Calculations on Co_2 on bare Si(100)-p(2×2) with tilted (buckled) dimers (lowest heaped or upright form) with r²SCAN+rVV10 (remark: an atom lies within the surface) yield a min. d(Co–Co), intracluster of 2.72 Å, a shortest interatomic distance to Si in the surface of 2.19 Å, a net spin magnetization of the cluster by Hirshfeld partitioning of 3.3 μB and an E$_{adh}$, frozen free-cluster reference (positive = bound) of 5.90 eV.